Calculated properties

Within r2SCAN, AlGaTa$_2$O$_8$ (aluminum gallium tantalum oxide) (Cm, no. 8) (remark: doubtful: two programs disagree under PBEsol) is found to have a harmonic average of the effective mass of holes over crystal directions of 2.902 m0.

C18H10Cl2P2 (P21/c) was studied in rVV10 (remark: doubtful), where its harmonic average of the effective mass of holes over crystal directions equals 5.955 m0.